Simulation summary

We ran r²SCAN on a neutral zinc vacancy (VZn) in orthorhombic zinc aluminum tin arsenide ZnAl₃SnAs₅ [C222, No. 21] and found that its total magnetic moment change ΔM upon vacancy formation is 0.00 μ_B.
When rhombohedral Ba₂SnB₆S₁₂ [R3̄, No. 148] is calculated with HSE, the theoretical minimum direct energy gap is 2.66 eV and the theoretical band gap in the presence of spin-orbit coupling is 2.31 eV.
When orthorhombic lithium calcium arsenide LiCaAs [Pnma, No. 62] is calculated with r2SCAN+rVV10, the theoretical band gap is 1.48 eV.
When tetragonal barium magnesium germanide BaMgGe [P4/nmm, No. 129] is calculated with r²SCAN, the heat of formation is -0.64 eV atom⁻¹.
We ran r²SCAN on cubic YZrRh₂ intermetallic [Fm3̄m, No. 225] and found that its calculated density is 8.56 g/cc, its decomposition energy ΔE_d (compound minus competing phases) is 69 meV per atom, its cohesive energy is 5.98 eV atom⁻¹ and its DOS at the Fermi level is 0.76 per eV per atom.
We ran r²SCAN on hexagonal Zr₂TcAl₃ intermetallic [P6₃/mmc, No. 194] and found that its calculated density is 5.75 g/cc, its decomposition energy ΔE_d (compound minus competing phases) is -21 meV per atom, its cohesive energy is 5.34 eV atom⁻¹ and its DOS at the Fermi level is 0.53 per eV per atom.
When RuIr3O8 [Immm] is calculated with r²SCAN, the bulk modulus is 289 GPa.
When rhombohedral Na₃Y₄AgSe₆S₂ [R3̄m, No. 166] is calculated with HSE, the theoretical band gap is 2.67 eV.
When 1T-Ta2CS2 [P-3m1] is calculated with r²SCAN, the net spin moment is 0.00 Bohr magnetons per atom.
When orthorhombic dysprosium scandium sulfide DyScS₃ [Pnma, No. 62] is calculated with r2SCAN+rVV10, the calculated density is 4.82 g/cc and the decomposition energy ΔE_d (compound minus competing phases) is 3 meV per atom.
When half-Heusler TiCoSb [F-43m] (slab: large) is calculated with r²SCAN (remark: −0.90 eV on another face), the meta-GGA (r2SCAN) adsorption energy for *H is -1.14 eV.
We ran r²SCAN on tetragonal strontium palladium silicide SrPd₅Si [P4/mmm, No. 123] and found that its calculated density is 8.98 g/cc, its decomposition energy ΔE_d (compound minus competing phases) is 106 meV per atom, its cohesive energy is 4.39 eV atom⁻¹ and its DOS at the Fermi level is 0.20 per eV per atom.